Calculated properties

DFT-PBEsol run on Sn diffusion along the Σ11 (113)[1-10] symmetric tilt grain boundary in fcc Ir (remark: the same calculation in r2SCAN missed its lab check) finished: ΔE for moving the solute from its most stable bulk Ir site to the segregation site (negative = downhill) = -0.47 eV